Calculated properties

Within ωB97X-D3(BJ), gaseous c-C4H7F⁺ (doublet, cation of: fluorocyclobutane) is found to have a min. Hirshfeld spin on one CH2 group of 0.10 and a Hirshfeld spin pop. per CH2 group (max) of 0.37.